DFT results

crystal & symmetry & case & method & remark & net spin magnetic moment per cell [μ_B] & highest spin moment of any atom [μ_B] \\
\hline
Nb3Ni5Sb5 & C2 & Mn substituting for Nb (site 1 of 2), 1 in 6 & BLYP & doubtful: the moment doesn't fit the electron count, so bands are partly filled on this k-mesh & 2.128 & 3.419 \\
zinc-blende AlAs & F-43m & neutral As interstitial, 32-atom cell & PBEsol & doubtful: the moment doesn't fit the electron count, so bands are partly filled on this k-mesh & 0.851 & 0.113 \\
MgS$_{3}$Zn$_{2}$ & I$\bar{4}$m2, tetragonal & neutral Mg vacancy defect (Vac$_\text{Mg}$), 30 atoms/cell & PBEsol & doubtful: the moment doesn't fit the electron count, so bands are partly filled on this k-mesh & 1.778 & 0.209 \\
C$_{2}$FeLiO$_{6}$ & R$\bar{3}$, rhombohedral & substitutional P impurity at the O site (P$_\text{O}$), 1/24 substitution & PBEsol & not the ground state & 17 & 3.805 \\